Computed values

HSE06 predicts that a (110) film of IrCoCuAl (about 8 Å thick, with Ni for the outermost Al) (remark: doubtful) has a WF of 4.4 eV.

PBEsol predicts that the VS(11-20) surface (No. 187) (slab thickness = 6.2 Å) has a WF of 4.0 eV.

r2SCAN gives the (11-20) surface of CaIn2Ge2 (P-3m1) (8.9 Å film) (remark: doubtful) a WF of 3.9 eV.

PBEsol gives Ni substituting for In in a sheet of InSbGeTe4 (1 in 4) (remark: doubtful) a WF of 4.4 eV.

r²SCAN+SOC predicts that the (11-20) surface of LaAu2ZnAl2 (P-3m1) (8.8 Å film) has a WF of 4.0 eV.

PBEsol predicts that the Ti3MoCo2Si3(010) surface (No. 38) (slab thickness = 5.4 Å) has a WF of 4.1 eV.

PBEsol predicts that the Pt2CuIn4(10-11) surface (No. 166) (slab thickness = 7.4 Å) has a WF of 4.2 eV.

HSE06 gives the V4GaGeC2(11-20) surface (No. 187) (slab thickness = 7.3 Å) a WF of 3.9 eV.